## La3Ge3Br2 (space group C2/m)
r²SCAN+rVV10 results
energy of formation: -1.43 eV/atom

## AgC2N3 (silver dicyanamide) (space group P3121)
r²SCAN+rVV10 results
remark: without LO-TO splitting
top optical phonon: 2387 cm-1